First-principles data

r2SCAN+SOC predicts that Zr substituting for U in USi3 (space group Pm-3m) (1 in 8) (remark: doubtful: it includes the strain energy of another functional's geometry) has a substitution energy E_sub of 0.77 eV.
DFT (PBEsol) predicts that a Lu_{Pt} center in half-Heusler TiPtGe (space group F-43m) (1 of 8 replaced) has a substitution energy E_sub of 1.78 eV.
DFT (LDA) predicts that Zr substituting for Zn (site 1 of 8) in ZnS (space group P3m1) (1 in 24) (remark: doubtful: the moment doesn't fit the electron count, so bands are partly filled on this k-mesh) has a theoretical width of the largest electronic gap close to E_F of 1.825 eV and a theoretical HOMO-LUMO energy gap ΔE_HL of 0.000 eV. When undoped ZnS (zincblende, F-43m) is measured, the band gap is 3.8 eV (direct).
rev-vdW-DF2 predicts that a Se_{C} center (site 2 of 2) in C3 Hf8 N2 (space group C2/m) (1 of 6 replaced) has a D(E) averaged from about 0.4 eV below to about 0.4 eV above E_F of 0.457 states/eV per atom.